- C<sub>4</sub>H<sub>5</sub>N<sub>3</sub>O<sub>2</sub> (P1), +2% strain applied along the [010] axis: HSE06+D3 longest C bond length in the first coordination shell 1.412 Å, mean transverse normal strain -0.300 %
- YAgCuSn (F-43m), in the unit cell of YAgCuPb: rSCAN (remark: doubtful) mean magnitude of the group velocity on the Fermi surface 8.568 10⁵ m/s